Calculated properties

α-cristobalite SiO2(101) slab with single (Q3) silanols at a coverage of 4.9 nm⁻², Si atom (in H2IO3Si; bonded to H, O and I, and to O of the surface) of the adsorbed product of the step O-SiH2I* + O3 → O-SiHI(OOOH)* (earlier: SiH2I2 binds at O-H and loses I as HI), adsorbate coverage of 0.61 per nm² | HSE06 ΔSCF on r2SCAN+rVV10 geometries (remark: its lab check passed, but had no case like this; the product may have lower forms) | Si 2p3/2 core ionization energy (relative to the vacuum level of the surface with no adsorbate, calibrated using one experimental peak): 108.50 eV | silicon 2p3/2 core-electron binding energy shift (ΔCEBE) from the same level in the substrate: -0.19 eV
bare β-Si3N4(10-10), surface Si atom (bonded to 3 N, and to O of the adsorbate; 0.4 Å above the adsorbate-free surface's top heavy atom; one of 2 alike) beside intact adsorbed O3, coverage 0.76 per nm² | PBEsol ΔSCF on r2SCAN+rVV10 geometries (remark: its lab check passed, but had no case like this; a bond of the surface opens) | Si 2p3/2 core ionization energy (relative to the vacuum level of the surface with no adsorbate, calibrated using one experimental peak): 107.60 eV | silicon 2p3/2 core-electron binding energy shift (ΔCEBE) from the same level in the substrate: 0.33 eV
clean (001) face of TiSi2 in the C54 structure, surface Si atom (bonded to Si and 4 Ti, and to Hf of the adsorbate; 0.2 Å below the adsorbate-free surface's top heavy atom) beside intact adsorbed HfCp(NMe2)3, adsorbate coverage of 0.64 per nm² | RPBE ΔSCF on r2SCAN+rVV10 geometries (remark: its lab check passed, but had no case like this; the thin slab distorts; the surface is metastable, as it has a lower form; partly dissociated, with a bond stretched by over 18%; at best metastable, as a reacted form is lower) | Si 2p3/2 binding energy (referenced to the Fermi level, calibrated to one measured line): 99.19 eV | silicon 2p3/2 core-electron binding energy shift (ΔCEBE) from the same level in the substrate: 0.12 eV
bare Si0.5Ge0.5(100), with buckled dimers (p(2×2)), surface Si atom (bonded to 3 Ge, and to Cl of the adsorbate; 0.5 Å below the adsorbate-free surface's top heavy atom) beside reacted BCl3 (split into BCl2 (on Ge) and Cl (on Si)), coverage 0.82 per nm² | r2SCAN ΔSCF on r2SCAN+rVV10 geometries (remark: its lab check passed, but had no case like this; one random arrangement of the alloy; other products may be lower) | Si 2p3/2 core ionization energy (relative to the vacuum level of the surface with no adsorbate, calibrated using one experimental peak): 105.01 eV | silicon 2p3/2 core-electron binding energy shift (ΔCEBE) from the same level in the substrate: 0.80 eV | ΔBE_initial(Si 2p3/2) vs. substrate peak: 0.65 eV | Si 2p3/2 core-level shift from the substrate line (final-state part only): 0.15 eV
Si(100)-(2×1) with two F atoms per dimer, one at each end, surface Si atom (bonded to F and 2 Si, and to C of the adsorbate; 1.4 Å below the adsorbate-free surface's top heavy atom; one of 2 alike) beside reacted CF2 (inserted into a surface Si-Si bond), adsorbate coverage of 0.85 per nm² | HSE06 ΔSCF on r2SCAN+rVV10 geometries (remark: other products may be lower) | Si 2p3/2 core ionization energy (relative to the vacuum level of the surface with no adsorbate, calibrated using one experimental peak): 107.03 eV | silicon 2p3/2 core-electron binding energy shift (ΔCEBE) from the same level in the substrate: 1.31 eV
bare anatase TiO2(101), Si atom (bonded to 2 H and 2 I) of intact adsorbed SiH2I2, coverage 0.86 per nm² | PBEsol ΔSCF on r2SCAN+rVV10 geometries (remark: its lab check passed, but had no case like this; at best metastable, as a reacted form is lower) | Si 2p3/2 core ionization energy (relative to the vacuum level of the surface with no adsorbate, calibrated using one experimental peak): 107.40 eV
clean (010)-oriented NiSi surface (Pnma convention, b shorter than a and c), surface Si atom (bonded to 4 Ni and Si, and to C of the adsorbate; 0.1 Å above the adsorbate-free surface's top heavy atom) beside intact adsorbed Cr(CO)6, adsorbate coverage of 0.89 per nm² | r2SCAN ΔSCF on r2SCAN+rVV10 geometries (remark: its lab check passed, but had no case like this; the thin slab distorts; the surface is metastable, as it has a lower form; at best metastable, as a reacted form is lower) | Si 2p3/2 binding energy (referenced to the Fermi level, calibrated to one measured line): 99.06 eV | silicon 2p3/2 core-electron binding energy shift (ΔCEBE) from the same level in the substrate: -0.50 eV | ΔBE_initial(Si 2p3/2) vs. substrate peak: -0.48 eV | Si 2p3/2 core-level shift from the substrate line (final-state part only): -0.02 eV
bare TiN(100), Si atom (in C3H10NSi; bonded to N and 3 C) of the adsorbed product of the step SiMe3(NHSiMe3) → SiMe3* + NHSiMe3*, coverage 0.86 per nm² | r2SCAN ΔSCF on r2SCAN+rVV10 geometries (remark: its lab check passed, but had no case like this; the program warned about the relaxation's electronic state; the product may have lower forms; the hole is probably overscreened in this small cell) | Si 2p3/2 binding energy (referenced to the Fermi level, calibrated to one measured line): 101.32 eV
In2O3(111) (bixbyite, clean surface), Si atom (bonded to 2 N and 2 C) of intact adsorbed SiMe2(NMe2)2, adsorbate coverage of 0.56 per nm² | PBEsol ΔSCF on r2SCAN+rVV10 geometries (remark: its lab check passed, but had no case like this) | Si 2p3/2 core ionization energy (relative to the vacuum level of the surface with no adsorbate, calibrated using one experimental peak): 106.98 eV
Ge(100)-(2×1) with two H atoms per dimer, one at each end, Si atom (in Cl5Si2; bonded to 2 Cl and Si, and to Ge of the surface) of the adsorbed product of the step Ge-H* + Si2Cl6 → Ge-Si(SiCl3)Cl2* + HCl (SiCl3 = trichlorosilyl), adsorbate coverage of 0.78 per nm² | PBEsol ΔSCF on r2SCAN+rVV10 geometries (remark: its lab check passed, but had no case like this; the product may have lower forms) | Si 2p3/2 core ionization energy (relative to the vacuum level of the surface with no adsorbate, calibrated using one experimental peak): 106.15 eV
clean Ta(110), Si atom (in ClSi; bonded to Cl, and to 4 Ta of the surface) of reacted SiHCl3 (split into ClSi (on Ta), H (on Ta) and 2 × Cl (on Ta)), adsorbate coverage of 0.81 per nm² | r2SCAN ΔSCF on r2SCAN+rVV10 geometries (remark: its lab check passed, but had no case like this; other products may be lower) | Si 2p3/2 binding energy (referenced to the Fermi level, calibrated to one measured line): 98.88 eV
bare 4H-SiC(11-20), surface Si atom (bonded to 3 C, and to Cl of the adsorbate; 0.1 Å below the adsorbate-free surface's top heavy atom; Si-C 1.78 to 1.89 Å, Si-adsorbate Cl 2.26 Å) beside intact adsorbed HfCl4, coverage 0.93 per nm² | PBEsol ΔSCF on r2SCAN+rVV10 geometries (remark: its lab check passed, but had no case like this) | Si 2p3/2 core ionization energy (relative to the vacuum level of the surface with no adsorbate, calibrated using one experimental peak): 105.87 eV | silicon 2p3/2 core-electron binding energy shift (ΔCEBE) from the same level in the substrate: 0.30 eV
bare Mo(110), Si atom (bonded to 3 O and C) of intact adsorbed (3-aminopropyl)triethoxysilane, coverage 0.65 per nm² | r2SCAN ΔSCF on r2SCAN+rVV10 geometries (remark: its lab check passed, but had no case like this) | Si 2p3/2 binding energy (referenced to the Fermi level, calibrated to one measured line): 102.65 eV
bare monoclinic HfO2(-111), Si atom (bonded to 4 H, and to O of the surface) of intact adsorbed SiH4, coverage 0.76 per nm² | r2SCAN ΔSCF on r2SCAN+rVV10 geometries (remark: its lab check passed, but had no case like this; at best metastable, as a reacted form is lower) | Si 2p3/2 core ionization energy (relative to the vacuum level of the surface with no adsorbate, calibrated using one experimental peak): 105.77 eV
bare (0001)-oriented slab of hexagonal La2O3, Si atom (in H2ISi; bonded to 2 H and I, and to O of the surface) of reacted SiH2I2 (split into H2ISi (on La and O) and I (on La)), adsorbate coverage of 0.83 per nm² | PBEsol ΔSCF on r2SCAN+rVV10 geometries (remark: its lab check passed, but had no case like this; other products may be lower; a little less sure, as it converged slowly) | Si 2p3/2 core ionization energy (relative to the vacuum level of the surface with no adsorbate, calibrated using one experimental peak): 106.23 eV
β-Ga2O3(010), fluorinated to 2.9 nm⁻² terminal and 8.7 nm⁻² bridging F, Si atom (in C3H9Si; bonded to 3 C, and to F of the surface) of reacted SiMe3Cl (split into C3H9Si (on F) and Cl (on Ga)), adsorbate coverage of 0.73 per nm² | HSE06 ΔSCF on r2SCAN+rVV10 geometries (remark: its lab check passed, but had no case like this; the surface is metastable, as it has a lower form; other products may be lower) | Si 2p3/2 core ionization energy (relative to the vacuum level of the surface with no adsorbate, calibrated using one experimental peak): 107.55 eV
bare CoSi2(111) slab whose topmost trilayer is Si–Co–Si, surface Si atom (bonded to 3 Co and 3 Si, and to Cl and Mo of the adsorbate; 0.2 Å below the adsorbate-free surface's top heavy atom) beside intact adsorbed MoCl5, adsorbate coverage of 0.91 per nm² | RPBE ΔSCF on r2SCAN+rVV10 geometries (remark: its lab check passed, but had no case like this; at best metastable, as a reacted form is lower) | Si 2p3/2 binding energy (referenced to the Fermi level, calibrated to one measured line): 99.41 eV | silicon 2p3/2 core-electron binding energy shift (ΔCEBE) from the same level in the substrate: -0.08 eV
AlN(10-10) with coadsorbed NH2 and H, one on each first-layer Al and N atom, respectively, Si atom (bonded to 2 H and 2 Cl, and to 2 N of the surface) of intact adsorbed SiH2Cl2, adsorbate coverage of 1.08 per nm² | r2SCAN ΔSCF on r2SCAN+rVV10 geometries (remark: its lab check passed, but had no case like this; partly dissociated, with a bond stretched by over 18%) | Si 2p3/2 core ionization energy (relative to the vacuum level of the surface with no adsorbate, calibrated using one experimental peak): 105.19 eV
bare cubic TaN(100), distorted, Si atom (in C3H9Si; bonded to 3 C, and to N of the surface) of reacted SiMe3(OMe) (split into C3H9Si (on N) and CH3O (on Ta)), coverage 0.65 per nm² | r2SCAN ΔSCF on r2SCAN+rVV10 geometries (remark: its lab check passed, but had no case like this; the thin slab distorts; the surface is metastable, as it has a lower form; the slab is probably too thin, so it may be 0.4 eV off; other products may be lower) | Si 2p3/2 binding energy (referenced to the Fermi level, calibrated to one measured line): 101.40 eV
clean Ti(0001), Si atom (in C5H14NSi; bonded to N and 3 C) of reacted SiMe3(NMe2) (split into C5H14NSi (on Ti) and H (on Ti)), adsorbate coverage of 0.84 per nm² | r2SCAN ΔSCF on r2SCAN+rVV10 geometries (remark: its lab check passed, but had no case like this; other products may be lower) | Si 2p3/2 binding energy (referenced to the Fermi level, calibrated to one measured line): 101.37 eV
hydroxylated α-Al2O3(0001) surface with 15.3 bridging OH groups per nm², Si atom (in SiH2; bonded to 2 H, and to 2 O of the surface) of the adsorbed product of the step O-H* + O-SiH3* → (O)2SiH2* + H2 (earlier: SiH3(NiPr2) binds at O-H and loses NiPr2 as HNiPr2), adsorbate coverage of 0.73 per nm² | PBEsol ΔSCF on r2SCAN+rVV10 geometries (remark: its lab check passed, but had no case like this; the product may have lower forms) | Si 2p3/2 core ionization energy (relative to the vacuum level of the surface with no adsorbate, calibrated using one experimental peak): 105.38 eV
bare InP(110), Si atom (in H2ISi; bonded to 2 H and I, and to P of the surface) of reacted SiH2I2 (split into H2ISi (on In and P) and I (on In)), coverage 0.68 per nm² | HSE06 ΔSCF on r2SCAN+rVV10 geometries (remark: its lab check passed, but had no case like this; other products may be lower) | Si 2p3/2 core ionization energy (relative to the vacuum level of the surface with no adsorbate, calibrated using one experimental peak): 106.29 eV
H/Ru(0001) (1 ML, fcc hollow), Si atom (bonded to 3 H, and to 3 Ru of the surface) of intact adsorbed SiH2, adsorbate coverage of 0.99 per nm² | RPBE ΔSCF on r2SCAN+rVV10 geometries (remark: its lab check passed, but had no case like this; a bond of the surface opens) | Si 2p3/2 binding energy (referenced to the Fermi level, calibrated to one measured line): 99.62 eV